When a surface Rh atom (bonded to 9 Rh, and to Sn of the adsorbate; level with the adsorbate-free surface's top heavy atom) beside reacted Sn(NMe2)4 (split into C6H18N3Sn (on Rh) and C2H6N (on Rh)) on bare Rh(111) surface (θ = 1.01 nm⁻²) is calculated with r²SCAN ΔSCF on r²SCAN+rVV10 geometries (remark: its lab check passed, but had no case like this; other products may be lower), the Rh 3d5/2 core-electron binding energy (CEBE) from EF on a scale anchored to one measured line is 307.03 eV, the Rh 3d5/2 core-level shift with respect to the substrate line is -0.19 eV, the initial-state contribution to the Rh 3d5/2 core-level shift relative to the substrate peak is -0.39 eV and the final-state (screening) contribution to the Rh 3d5/2 binding energy shift from the substrate line is 0.20 eV.